Calculated properties

Crystal  Space group  System  Theory  Remark  Result
OH-terminated α-cristobalite SiO₂(101) with 4.9 single Si-OH groups per nm²  -  band of the O-H stretch of OH bonded to Zr (the 2nd highest in wavenumber of 3 such; one mode per cell) at the reacting site before the step Zr-O-H* + Hf(NMe2)4 → Zr-O-Hf(NMe2)3* + HNMe2 (earlier: ZrCl4 binds at O-H and loses Cl as HCl, then H2O replaces the grafted group's Cl with OH, releasing HCl (three times)), 1.6 nm² cell  rev-vdW-DF2  such values missed their lab check in r2SCAN+rVV10  harmonic wavenumber 3717 cm-1
hafnium silicate  I4₁/amd, No. 141  Si–Si defect pair (Si_Hf–Si_Hf), charge +2, C1 symmetry, local vibrational mode: the 3rd highest of 4 found about its light atoms, in a phonon gap  r2SCAN  its lab check passed, but had no case like this; further local modes may be missing  harmonic wavenumber 741 cm-1; harmonic wavenumber (³⁰Si in place of ²⁸Si at both of the defect's Si) 735 cm-1
2H-molybdenum disulphide  -  W–C defect pair (W_Mo–C_S), 2H polytype, at the measured lattice, charge -1, Cs symmetry, local vibrational mode: the 3rd highest of 3  r2SCAN  -  harmonic wavenumber 587 cm-1; harmonic wavenumber (¹³C in place of ¹²C at the defect's C) 565 cm-1
a-InGaZnO₄ (6.9 OH/nm²)  -  band of the bend of OH bonded to Ga and In (mixed with the C-C stretch of CH3 bonded to C; the higher in wavenumber of 2 such; 2 modes per cell) at the reacting site after the step O-H* + Si(OEt)4 → O-Si(OEt)3* + EtOH, 1.2 nm² cell  rev-vdW-DF2  such values missed their lab check in r2SCAN+rVV10; one small patch, and a learned potential made the glass; the product may have lower forms  harmonic wavenumber (intensity-weighted mean) 927 cm-1
hydroxylated m-HfO₂(-111) with 2.3 terminal and 2.3 bridging OH groups per nm²  -  band of the bend of CH bonded to two C and Ru (the 5th highest in wavenumber of 6 such; 2 modes per cell) at the reacting site after the step O-H* + RuCp2 → O-Ru(C5H5)* + CpH, 1.3 nm² cell  PBEsol  such values missed their lab check in r2SCAN+rVV10; the product may have lower forms  harmonic wavenumber (intensity-weighted mean) 897 cm-1
clean Mo(110) surface  -  band of the umbrella of CH3 bonded to C (the higher in wavenumber of 2 such; 2 modes per cell) at the reacting site after the step Ru(dmbd)(CO)3 → Ru(dmbd)(CO)2* + CO* (dmbd = 2,3-dimethylbutadiene), 1.1 nm² cell  r2SCAN+rVV10  such values missed their lab check in r2SCAN+rVV10; the product may have lower forms  harmonic wavenumber (intensity-weighted mean) 1395 cm-1
(0001)-oriented β-Si₃N₄ with 6.0 NH₂ and 6.0 NH surface species per nm²  -  band of the antisymmetric C-H stretch of CH3 bonded to N (the lower in wavenumber of 2 such; 2 modes per cell) at the reacting site after the step N-H* + Mo(NtBu)2(NMe2)2 → N-Mo(NtBu)2(NMe2)* + HNMe2, 1.5 nm² cell  r2SCAN+rVV10  such values missed their lab check in r2SCAN+rVV10; the product may have lower forms  harmonic wavenumber (intensity-weighted mean) 2988 cm-1; anharmonic wavenumber (Morse estimate) 2849 cm-1; harmonic wavenumber with D in place of H 2209 cm-1
wurtzite GaN  P63mc  In on Ga's site next to Si on Ga's site, charge +1, C1 symmetry, local vibrational mode: the highest of 7, mainly a stretch of N-Si  HSE06 at r2SCAN's lattice  -  harmonic wavenumber 813 cm-1
hydrogen-terminated Si(001) 2×1 surface  -  band of the wag of BH2 bonded to two Si (mixed with the antisymmetric Si-B stretch of BH2 bonded to two Si; one mode per cell) at the reacting site after the step BH3(g) + H* → BH2* + H2(g) (at a surface Si atom), 2.4 nm² cell  PBEsol  other bonds also changed, which the equation doesn't show; the product may have lower forms  harmonic wavenumber 746 cm-1
clean Ir(111) surface  -  band of the skeletal bend at Si bonded to three F and Ir (mixed with the Ir-Si stretch of Si bonded to three F and Ir; the higher in wavenumber of 2 such; one mode per cell) at the reacting site before the step F* + SiF3* → SiF4 (earlier: SiF4 dissociates at its bond to F), 1.0 nm² cell  rev-vdW-DF2  such values missed their lab check in r2SCAN+rVV10  harmonic wavenumber 435 cm-1
bare Ru(0001)  -  loss peak (mostly the antisymmetric C-H stretch of CH3 bonded to C) in the infrared difference spectrum (after less before, reacting groups only, field normal to the surface, 20 cm-1 line width) of the step ZnEt* → Zn* + Et* (earlier: ZnEt2 dissociates at its bond to Et), 1.0 nm² cell  r2SCAN+rVV10  such values missed their lab check in r2SCAN+rVV10; the product may have lower forms  harmonic wavenumber 3040 cm-1
clean Ge(001)-2×1  -  band of the symmetric Ge-H stretch of GeH3 bonded to Ge (one mode per cell) at the reacting site after the step GeH4(g) → GeH3* + H* (at the two atoms of one dimer (bare Ge and bare Ge)), 2.6 nm² cell  rev-vdW-DF2  the product may have lower forms  harmonic wavenumber 2024 cm-1